crystal; case; theory; remark; energy of the final state relative to the neutral passivated site alone and an electron at the conduction edge of 4H-SiC [eV]
C DB (C3≡C•, central C on a top-layer Si site) near the SiO2/4H-SiC interface (polar faces, model 4); 0.9 Å into the 4H-SiC from interface 1, the Si face, (0001), of 4H-SiC against SiO2, total charge -1, reaction: C-H → bare C + H in a nearby bond; HISS; "one path at one site in one model; the bonds that change differ from those named; the products have a lower arrangement; the same calculation in HSE06 missed its lab check"; 3.69